Simulation summary

[DFT (PBEsol)] CoPt3 (space group Pm-3m), +3.6% shear strain between [110] and [001]: theoretical band gap = 0.00 eV
[B1WC] AlAsPSc (space group R3m), +1% biaxial strain in the (11-20) plane: theoretical minimum direct band gap = 2.239 eV
[SCAN] YCu3Zn2 (space group Cmmm) (remark: doubtful: it includes the strain energy of another functional's geometry): enthalpy of formation = -0.33 eV atom⁻¹
[optB86b-vdW] AsCdPSn (space group I2_12_12_1), +2% biaxial strain in the (100) plane: theoretical band gap = 0.00 eV
[WC] TlPbTeCl (space group R3m): theoretical band gap = 0.90 eV
[rVV10] PtS3Se3Ti2 (space group P3m1): K_0 = 41 GPa
[DFT (r2SCAN)] AsIn2LiS2 (space group I-4m2): atomic volume = 24.6 Å^3/atom
[hybrid DFT (HSE06)] AlMnSn (space group P4_2/mmc), on the lattice of MnGaAl: total magnetic moment per atom = 0.95 μB per atom
[DFT (PBEsol)] InN2Ti4Zn (space group P-6m2), -2% uniaxial strain along [1-100] (remark: without LO-TO splitting): ω_max(Γ) = 635 1/cm
[DFT (r2SCAN)] body-centered cubic sodium, -2.25% biaxial strain in the (111) plane (remark: doubtful: the k-mesh, or the interpolation on it, may be too coarse): E(ε) − E(0) = 1.423 meV atom⁻¹
[DFT (PBEsol)] Mg3In2Se6 (space group R3): Hill-averaged shear modulus G_H = 13.48 GPa, polycrystalline Young's modulus (Hill) = 35.19 GPa, C11 = 45.64 GPa, C12 = 22.26 GPa, C13 = 19.07 GPa, C33 = 60.35 GPa
[DFT (PBEsol)] Ga4HfPt2Zr (space group Amm2), at 12 GPa: minimum optical phonon frequency ω_min at the Γ point (imaginary modes negative) = 86.15 1/cm
[DFT (PBEsol)] Ge2Mn3Sn (space group P6/mmm): C13 = 72.59 GPa, C33 = 251.8 GPa, C44 = 79.42 GPa, highest spin moment of any atom = 1.993 Bohr magnetons, ν (Hill average) = 0.243, aggregate compressional wave velocity V_P = 5.822 km s⁻¹
[TASK] B2Se4Sr (space group Cccm): average electron effective mass = 0.52 m_e
[vdW-DF3-opt2] Ge2Ni2TiZr (space group R3m): atomic volume = 15.7 Å^3/atom
[DFT (PBEsol)] Mo3WO8 (space group Pm-3m) (remark: doubtful: the cell and its end members may not have kept one structure): enthalpy of mixing ΔH_mix from the Fm-3m end members MoO2 and WO2 = -22.23 meV atom⁻¹